Simulation summary

With r2SCAN, we obtain for a neutral missing Ba atom (v_Ba) (site 1 of 2) in Ba3ZrTi2O9 (space group Amm2, No. 38) (30-atom cell) a total spin moment per cell of 1.997 Bohr magnetons and a maximum atom-resolved spin moment of 0.219 Bohr magnetons.
Calculations on the (11-20) surface of ScInN2 (space group R-3m, No. 166) (4.9 Å film) with PBEsol yield a surface energy γ of 2.4 J/m².
Calculations on a Mg-on-Cu substitution (Mg_Cu) in stannite-type CuZn2GaSe4 (1 in 4) with PBEsol yield a unit-cell edge length a of 5.667 Å, a unit cell dimension c of 11.27 Å, an average distance from the dopant site to its 4 nearest neighbors of 2.560 Å and a change in average atomic volume of 2.967 %.
With rev-vdW-DF2, we obtain for the (010) surface of YIn2N3 (space group Immm, No. 71) (9.6 Å film) an electron affinity χ of 4.1 eV.
Calculations on YScIn2N4 (space group R3m, No. 160) with RPBE (remark: doubtful: it includes the strain energy of another functional's geometry) yield a ΔEf of -0.6 eV per atom.
Calculations on the (001) surface of GeSiO4 (space group P21/c) (9.3 Å film) with PBEsol+D3(BJ) (remark: doubtful: it includes the strain energy of another functional's geometry) yield a surface energy γ of 2.2 J/m².
Calculations on a Sn-on-Al substitution (Sn_Al) (site 2 of 4) in Al4Se3S (space group P3m1, No. 156) (1 in 16) with r2SCAN+D3(BJ)-ATM yield a ΔE_sub of 1.9 eV.
Calculations on a neutral missing O atom (v_O) (site 5 of 6) in Be5CdO6 (space group Cm, No. 8) (36-atom cell, from the pure elements) with TPSS (remark: doubtful: it includes the strain energy of another functional's geometry) yield a formation energy of 5.7 eV.
Calculations on neutral C on the Si site (C_Si) (site 2 of 4) in SnSi4C5 (space group P3m1, No. 156) (40-atom cell) with PBEsol yield a theoretical maximum gap around the Fermi energy of 0.225 eV and a theoretical E_gap (HOMO-LUMO) of 0.225 eV.
Calculations on an Au-on-Ca substitution (Au_Ca) in CaMgF4 (space group I4_1md, No. 109) (1 in 4) with r2SCAN yield a unit-cell edge length a of 6.874 Å, a unit cell dimension c of 6.713 Å, an average distance from the dopant site to its 6 nearest neighbors of 2.271 Å and a change in average atomic volume of -0.312 %.
Calculations on Bi4Te2Se (space group R-3m) with PBEsol yield a bulk modulus B of 41 GPa.
Experiment gives NbC (Fm-3m) a mean surface energy of 2.35 J/m². Calculations on the (001) surface of rocksalt columbium carbide (8.9 Å film) with LDA (remark: doubtful: it includes the strain energy of another functional's geometry) yield a surface energy γ of 1.9 J/m².
Calculations on the (10-10) surface of Sc2Pb (space group P6_3/mmc, No. 194) (13.3 Å film) with LDA (remark: doubtful: it includes the strain energy of another functional's geometry) yield a surface energy γ of 1.3 J/m².
With LDA, we obtain for TiSnS4 (space group P2/m, No. 10) (remark: doubtful: it includes the strain energy of another functional's geometry) a ΔEf of -0.9 eV per atom.
Calculations on a 2D sheet of HfZr2TiSe8 (space group P2/m, No. 10) (2 layers) with r2SCAN+D3(BJ) yield an ionization energy of 5.8 eV.
Calculations on the (11-20) surface of In2Al3As4Sb (space group R3m) (8.5 Å film) with PBE yield an ionization energy of 5.1 eV.
Calculations on a neutral missing N atom (v_N) in Ge2N2O (space group Cm, No. 8) (30-atom cell) with PW91 yield a total spin moment per cell of 1 Bohr magnetons and a maximum atom-resolved spin moment of 0.241 Bohr magnetons.
Calculations on PtNiAl2 (space group Pmmm, No. 47) with LDA (VWN) yield a density of states within about 0.2 eV of the Fermi energy of 0.375 states/eV per atom and an avg. Fermi velocity vF of 7.508 10⁵ m/s.
With PET-OMat-S (machine-learned potential), we obtain for Ti2CoAl3 (space group Pmm2) a bulk modulus B of 120 GPa.
Calculations on a neutral missing C atom (v_C) (next to 3 Mo and 1 Si) in WMoSi2C4 (space group P3m1, No. 156) (32-atom cell) with PBEsol yield a mean radial displacement of the defect's first coordination shell (positive outward) of -0.004 Å and a maximum host-atom displacement of 0.079 Å.
Calculations on CrGe2SeS2 (space group Immm, No. 71) with SCAN yield a density of states within about 0.4 eV of the Fermi energy of 0.252 states/eV per atom, a spin polarization near the Fermi level of 97.89 % and a maximum atom-resolved spin moment of 3.786 Bohr magnetons.
With PBE, we obtain for Sn2Ge3SiN8 (space group Pm, No. 6) a mean separation ⟨d⟩ between tin and its 4 closest neighbors of 2.024 Å.
Calculations on a 2D sheet of Ga3Te2S with PBE yield an average nearest-neighbor distance ⟨dNN⟩ of 2.492 Å, a thickness d from the bottommost to the topmost atom of 5.235 Å, a unit-cell edge length a of 6.856 Å, a mean separation ⟨d⟩ between sulfur and its 3 closest neighbors of 2.390 Å and a mean separation ⟨d⟩ between tellurium and its 3 closest neighbors of 2.695 Å.
Calculations on a S-on-N substitution (S_N) (next to 2 Hf and 4 Ti) in Hf3TiC2N2 (space group P4mm, No. 99) (1 in 8) with r2SCAN+SOC yield a density of states within about 0.4 eV of the Fermi energy of 0.204 states/eV per atom.